We ran hybrid DFT (HSE06) on Mg on Ga's site next to a vacancy of As in zinc-blende GaAs in F-43m (charge +1, spin 1/2, about C3v symmetry, nucleus: As with 4 Ga at 2.43 to 2.49 Å, 2.43 Å from the atom with the most spin, mean of 3 alike) (remark: this charge is never the stable one; not fully relaxed; the isotropic part lacks core polarization; in a test radical the isotropic part was over 25% off the all-electron value) and found that its ⁷⁵As A-tensor principal value closest to zero is -4.92 MHz, its ⁷⁵As A-tensor principal value (second largest in magnitude) is -6.65 MHz and its arsenic-75 hyperfine tensor eigenvalue with the largest absolute value is 10.7 MHz.